Computed values

| formula | symmetry | method | result | expt. |
|---|---|---|---|---|
| Sc$_{3}$OCl$_{7}$ | P3m1 | r²SCAN+rVV10 shifted to the HSE06 gap | long-wavelength index of refraction 1.86; ε$_{∞}$ 3.47; index of refraction at 589 nm 1.90; optical birefringence (λ → ∞) 0.079; 589 nm birefringence 0.087; Abbe value 31 | - |
| Tl$_{2}$BaTe$_{2}$ | R-3m | r²SCAN+rVV10 shifted to the HSE06 gap | long-wavelength index of refraction 2.98; ε$_{∞}$ 8.91; index of refraction at 589 nm 3.53; optical birefringence (λ → ∞) 0.180; 589 nm birefringence 0.319; threshold energy for direct absorption of 1 per micrometer 2.44 eV | - |
| RbHg$_{2}$O$_{2}$ | P-1 | r²SCAN shifted to the HSE06 gap | long-wavelength index of refraction 2.15; ε$_{∞}$ 4.63; index of refraction at 589 nm 2.31; optical birefringence (λ → ∞) 0.256; 589 nm birefringence 0.358; Abbe value 7.5 | - |
| LiNbIrAl | F-43m | r²SCAN shifted to the HSE06 gap | long-wavelength index of refraction 4.46; ε$_{∞}$ 19.9; index of refraction at 589 nm 5.64; threshold energy for direct absorption of 1 per micrometer 1.53 eV; calculated absorption threshold measured from the band-gap energy 0.89 eV; threshold energy for direct absorption of 10 per micrometer 1.73 eV | - |
| Ni2P2Se3S3 | P1 | r²SCAN+rVV10 shifted to the HSE06 gap | long-wavelength index of refraction 2.80; ε$_{∞}$ 7.85; index of refraction at 589 nm 3.13; optical birefringence (λ → ∞) 0.577; 589 nm birefringence 0.826; threshold energy for direct absorption of 1 per micrometer 2.69 eV | - |
| Y$_{4}$O$_{4}$Se$_{3}$ | Amm2 | r²SCAN shifted to the HSE06 gap | long-wavelength index of refraction 2.71; ε$_{∞}$ 7.32; index of refraction at 589 nm 3.42; optical birefringence (λ → ∞) 1.237; 589 nm birefringence 2.647; threshold energy for direct absorption of 1 per micrometer 2.30 eV | - |
| Ni2MnS6 | C2/m | r²SCAN+rVV10 shifted to the HSE06 gap | long-wavelength index of refraction 4.16; ε$_{∞}$ 17.3; index of refraction at 589 nm 4.00; optical birefringence (λ → ∞) 1.063; 589 nm birefringence 0.637; threshold energy for direct absorption of 1 per micrometer 0.87 eV | - |
| YNbNi$_{2}$Sn$_{2}$ | Pmn2$_{1}$ | r²SCAN shifted to the HSE06 gap | long-wavelength index of refraction 4.71; ε$_{∞}$ 22.1; index of refraction at 589 nm 5.10; optical birefringence (λ → ∞) 0.026; 589 nm birefringence 0.337; threshold energy for direct absorption of 1 per micrometer 0.90 eV | - |
| scheelite-type LiYbF$_{4}$ | - | r²SCAN shifted to the HSE06 gap | long-wavelength index of refraction 1.44; ε$_{∞}$ 2.07; index of refraction at 589 nm 1.44; optical birefringence (λ → ∞) 0.011; 589 nm birefringence 0.012; Abbe value 160 | - |
| alpha-LaB$_{3}$O$_{6}$ | - | r²SCAN shifted to the HSE06 gap | long-wavelength index of refraction 1.71; ε$_{∞}$ 2.91; index of refraction at 589 nm 1.72; optical birefringence (λ → ∞) 0.075; 589 nm birefringence 0.077; Abbe value 77 | refractive index = 1.798 (monoclinic, single crystal, at 589 nm, greatest principal value) |
| Rb$_{2}$Sn$_{3}$Cl$_{8}$ | C2/m | r²SCAN+rVV10 shifted to the HSE06 gap | long-wavelength index of refraction 1.92; ε$_{∞}$ 3.67; index of refraction at 589 nm 1.99; optical birefringence (λ → ∞) 0.032; 589 nm birefringence 0.041; Abbe value 16 | - |
| Na$_{2}$MnSnS$_{4}$ | C2 | r²SCAN+rVV10 shifted to the HSE06 gap | long-wavelength index of refraction 2.21; ε$_{∞}$ 4.90; index of refraction at 589 nm 2.35; optical birefringence (λ → ∞) 0.154; 589 nm birefringence 0.153; threshold energy for direct absorption of 1 per micrometer 2.55 eV | - |
| Li$_{2}$AgVS$_{4}$ | P-42m | r²SCAN+rVV10 shifted to the HSE06 gap | long-wavelength index of refraction 2.15; ε$_{∞}$ 4.63; index of refraction at 589 nm 2.33; optical birefringence (λ → ∞) 0.116; 589 nm birefringence 0.123; threshold energy for direct absorption of 1 per micrometer 2.81 eV | - |
| C6H8Be2F6N4 | C2/c | r²SCAN+rVV10 shifted to the HSE06 gap | long-wavelength index of refraction 1.64; ε$_{∞}$ 2.68; index of refraction at 589 nm 1.66; optical birefringence (λ → ∞) 0.075; 589 nm birefringence 0.078; Abbe value 33 | - |
| La2AgPtO6 | C2/m | r²SCAN shifted to the HSE06 gap | long-wavelength index of refraction 2.74; ε$_{∞}$ 7.53; index of refraction at 589 nm 2.50; optical birefringence (λ → ∞) 0.622; 589 nm birefringence 0.467; threshold energy for direct absorption of 1 per micrometer 1.47 eV | - |
| La2WO6 | P212121 | r²SCAN shifted to the HSE06 gap | long-wavelength index of refraction 2.07; ε$_{∞}$ 4.30; index of refraction at 589 nm 2.13; optical birefringence (λ → ∞) 0.006; 589 nm birefringence 0.006; Abbe value 29 | - |
| K$_{3}$Zr(SO$_{4}$)F$_{5}$·H$_{2}$O | P2$_{1}$/c | r²SCAN shifted to the HSE06 gap | long-wavelength index of refraction 1.49; ε$_{∞}$ 2.23; index of refraction at 589 nm 1.50; optical birefringence (λ → ∞) 0.026; 589 nm birefringence 0.028; Abbe value 81 | - |
| Tl$_{2}$Ag$_{2}$PdO$_{6}$ | C2/m | r²SCAN shifted to the HSE06 gap | long-wavelength index of refraction 2.49; ε$_{∞}$ 6.19; index of refraction at 589 nm 2.76; optical birefringence (λ → ∞) 0.222; 589 nm birefringence 0.324; threshold energy for direct absorption of 1 per micrometer 2.33 eV | - |
| K$_{2}$CdPb | Cmcm | r²SCAN shifted to the HSE06 gap + SOC | long-wavelength index of refraction 3.81; ε$_{∞}$ 14.5; index of refraction at 589 nm 3.12; optical birefringence (λ → ∞) 0.933; 589 nm birefringence 1.301; threshold energy for direct absorption of 1 per micrometer 0.54 eV | - |
| Tl$_{2}$CuBr$_{4}$ | P4/mmm | r²SCAN+rVV10 shifted to the HSE06 gap | long-wavelength index of refraction 2.17; ε$_{∞}$ 4.69; index of refraction at 589 nm 1.59; optical birefringence (λ → ∞) 0.271; 589 nm birefringence 0.642; threshold energy for direct absorption of 1 per micrometer 1.84 eV | - |
| K2HoYSe4 | P2/m | r²SCAN+rVV10 shifted to the HSE06 gap | long-wavelength index of refraction 2.27; ε$_{∞}$ 5.16; index of refraction at 589 nm 2.41; optical birefringence (λ → ∞) 0.118; 589 nm birefringence 0.162; threshold energy for direct absorption of 1 per micrometer 3.56 eV | - |
| Tl$_{2}$PuSbTe$_{4}$ | P2/m | r²SCAN+rVV10 shifted to the HSE06 gap | long-wavelength index of refraction 3.74; ε$_{∞}$ 14.0; index of refraction at 589 nm 5.09; optical birefringence (λ → ∞) 0.145; 589 nm birefringence 0.441; threshold energy for direct absorption of 1 per micrometer 1.56 eV | - |
| NaMnCl4 | C2/c | r²SCAN+U+rVV10 shifted to the HSE06 gap | long-wavelength index of refraction 1.90; ε$_{∞}$ 3.60; index of refraction at 589 nm 2.03; optical birefringence (λ → ∞) 0.144; 589 nm birefringence 0.186; threshold energy for direct absorption of 1 per micrometer 2.59 eV | - |
| ordered Ga$_{0.75}$Al$_{0.25}$N | Cm | r²SCAN shifted to the HSE06 gap | long-wavelength index of refraction 2.16; ε$_{∞}$ 4.67; index of refraction at 589 nm 2.22; optical birefringence (λ → ∞) 0.029; 589 nm birefringence 0.033; Abbe value 29 | - |